DFT results

We ran r2SCAN shifted to the HSE06 gap on AgHfO(AsO4) [C2/c, monoclinic] and found that its n∞ is 1.88, its electronic dielectric constant is 3.55, its index of refraction at 589 nm is 1.92, its double refraction at long wavelengths is 0.096, its birefringence (λ = 589 nm) is 0.105 and its Abbe number is 39. We ran r²SCAN on WCuAl2 [Cmmm, orthorhombic] and found that its resistivity–mean free path product along the worst axis is 11.8 ×10⁻¹⁶ Ω m². When PuNi5 [P6/mmm, hexagonal] is calculated with r²SCAN, the 6d orbital population per Pu atom (occupied states) is 3.0, the barycentre of the filled part of the Pu 6d band referenced to the Fermi energy is -3.27 eV, the 5f orbital population per Pu atom (occupied states) is 5.3, the barycentre of the filled part of the Pu 5f band referenced to the Fermi energy is -1.21 eV, the 3d orbital population per Ni atom (occupied states) is 8.8 and the barycentre of the filled part of the Ni 3d band referenced to the Fermi energy is -2.14 eV. When K2USnTe4 [P2/m] is calculated with r2SCAN+rVV10, the V/N is 36 Å³ per atom. We ran r²SCAN on La6Rh4Pd [I-42m] and found that its abs. cross section per particle volume (small sphere in water, 400–700 nm) is 13 μm²/μm³ and its abs. cross section per particle volume (small sphere in water, 700–1350 nm) is 5.5 μm²/μm³. We ran r²SCAN on SrNi4Ga8 [I4/mmm, tetragonal] and found that its hyperbolic window width is 0.00 eV and its average interband ε₂ between 800 and 2500 nm is 42. When ScRuP [Pnma, orthorhombic] is calculated with r²SCAN, the minimum ruthenium–phosphorus bond distance d_min is 2.39 Å and the minimum scandium–phosphorus bond distance d_min is 2.72 Å. We ran r²SCAN on Nb2ZnC [P6_3/mmc, hexagonal] and found that its optical reflectivity R at 450 nm is 45 %, its optical reflectivity R at 550 nm is 47 %, its optical reflectivity R at 633 nm is 54 % and its optical reflectivity R at 650 nm is 54 %. We ran r2SCAN+U on NaAgCrCl6 [C2, monoclinic] and found that its hole mass mh at 7 degrees from [10−1] is 14 m₀, its hole effective mass along the b axis is 26 m₀ and its hole mass mh at 12 degrees from [101] is 36 m₀. We ran HSE on PuCuSbH [P3m1, trigonal] and found that its computed minimum direct energy gap is 0.96 eV. When Mg2Rh5SiB2 [P4/mbm] is calculated with r²SCAN, the computed bandgap energy is 0.0 eV. We ran r2SCAN+rVV10 on C20H20S2 [P-1, triclinic] and found that its effective mass mn* for electrons 7° away from the a axis is 2.3 m₀ and its effective mass of electrons at an angle of 18° to the normal of the ab plane is 8.8 m₀. When Ba3B10O17Br2 [C2/c] is calculated with r²SCAN, the energy separation between the two highest valence bands is 0.00 eV. When C4H6Cl4N2Te [P-1] is calculated with r2SCAN+rVV10, the mean net atomic charge of C from Bader analysis is 0.53 e, the mean net atomic charge of H from Bader analysis is 0.12 e, the mean net atomic charge of N from Bader analysis is -1.38 e, the mean net atomic charge of Te from Bader analysis is 1.98 e and the mean net atomic charge of Cl from Bader analysis is -0.51 e. We ran r2SCAN+rVV10 on LiSbOS [Pca2_1, orthorhombic] and found that its 5s orbital population per Sb atom (occupied states) is 1.6, its centre of gravity of the occupied Sb 5s states with respect to the top of the valence band is -7.18 eV, its 5p orbital population per Sb atom (occupied states) is 1.9, its centre of gravity of the occupied Sb 5p states with respect to the top of the valence band is -3.32 eV, its 2p orbital population per O atom (occupied states) is 5.2 and its centre of gravity of the occupied O 2p states with respect to the top of the valence band is -2.70 eV. We ran r2SCAN+rVV10 on Cs2CePmS4 [P2/m, monoclinic] and found that its formation energy from the elements is -2.1 eV/atom. When KMgZnBr5 [C2/c] is calculated with r2SCAN+rVV10 shifted to the HSE06 gap, the n∞ is 1.80, the electronic dielectric constant is 3.24, the index of refraction at 589 nm is 1.84, the double refraction at long wavelengths is 0.029, the birefringence (λ = 589 nm) is 0.034 and the Abbe number is 32. When As2Se3 [P-1] is calculated with r2SCAN + SOC, the spin splitting of the valence band is 0.00 meV, the spin-splitting parameter α of the valence band is 0.00 eV Å, the spin splitting of the conduction band is 0.00 meV and the conduction-band spin-splitting coefficient α is 0.00 eV Å. We ran r²SCAN on B20 RuGe [P213] and found that its incompressibility is 187 GPa. When Np2Pt2In [P4/mbm, tetragonal] is calculated with r²SCAN, the mean net atomic charge of Np from Bader analysis is 1.48 e, the mean net atomic charge of Pt from Bader analysis is -1.42 e and the mean net atomic charge of In from Bader analysis is -0.11 e. We ran r2SCAN+rVV10 on KGaI4 [P2_1/c, monoclinic] and found that its abs(CQ) for Ga is 3.22 MHz and its highest ν_NQR(Ga) is 1.68 MHz. We ran r²SCAN on ordered Ta0.5Nb0.5As [Imm2, orthorhombic] and found that its incompressibility is 179 GPa. When TaNb3In2C2 [P3m1] is calculated with r²SCAN (remark: metallic, and in good metals electrons carry most of the heat), the B/G ratio is 1.63, the longitudinal sound velocity is 5.78 km s⁻¹, the transverse sound velocity is 3.36 km s⁻¹, the average sound velocity is 3.72 km s⁻¹, the Debye temperature is 442 K and the κ_min is 1.1 W/mK. When AsP3 [Cm, monoclinic] is calculated with r2SCAN+rVV10, the electron m* at 2° relative to the c axis is 0.099 m₀, the electron effective mass at 2° from the normal to the bc plane is 0.18 m₀ and the effective mass of electrons along the crystallographic b axis is 1.7 m₀.